Computed values

According to DFT-r2SCAN, Nb5C4H (space group No. 87) has a shear modulus μ of 178 GPa and a tensile modulus of 439 GPa.
According to DFT-r2SCAN, Ba4IrO6 (space group No. 167) has a Wulff shape elongation of 1.34, a flatness of the equilibrium crystal shape of 1, a fraction of the Wulff shape covered by the predominant {hkl} family of 39 %, a mean surface energy of the equilibrium morphology of 0.78 J m-2, an energy of formation for a particle 5 nanometres in size of -2.274 eV atom⁻¹ and a degree of sphericity of the equilibrium crystal habit of 0.93.
At the DFT-r2SCAN level, the (100) face of YAgBr2Cl2 (space group No. 65) shows a surface energy per unit area of 0.1 J m-2.
At the DFT-r2SCAN level, PbO (space group No. 198) shows a crystallographic density Dx of 9.39 g/cm^3, a decomposition energy (negative if stable) of 60 meV/atom and a cohesive energy Ec of 4.02 eV atom⁻¹. In experiments on PbO (phase not stated), the density is 9.53 g/cm³ (specific gravity; yellow lead oxide, sold as litharge) and the cohesive energy is 662 kJ/mol, or 3.43 eV per atom (heats of formation).
According to DFT-PBEsol, CoNiGa2Ge (space group No. 156) has a crystallographic density Dx of 8.15 g/cm^3, a decomposition energy (negative if stable) of 12 meV/atom and an electronic DOS g(EF) of 0.31 per eV per atom.
At the DFT-r2SCAN level, the (10-1) face of HfZr4N6 (space group No. 12) shows a surface energy per unit area of 1.4 J m-2.
At the RPBE level, the (111) face of ZrMnNi4 (space group No. 216) shows a DFT (RPBE) adsorption energy for N* of -0.73 eV.
According to DFT-r2SCAN, SrIrSb (space group No. 198) has a crystallographic density Dx of 8.10 g/cm^3, a cohesive energy Ec of 4.52 eV atom⁻¹ and an electronic DOS g(EF) of 0.205 per eV per atom.
At the r2SCAN+U level, double perovskite La2MgTiO6 shows a bulk modulus K of 158 GPa.
At the r2SCAN+U level, NaCrF6 (space group No. 148) shows a shear modulus μ of 9 GPa and a tensile modulus of 21 GPa.
At the DFT-r2SCAN level, a He interstitial in Ta5P4 (space group No. 87) (remark: in a cell of 18 atoms) shows a binding energy Eb of one inserted He atom of -0.84 eV and a relaxation volume of one He interstitial of 4.3 Å^3.
According to DFT-r2SCAN, the (11-3) face of Pt5Si4 (space group No. 11) has a work function Φ of 5.0 eV.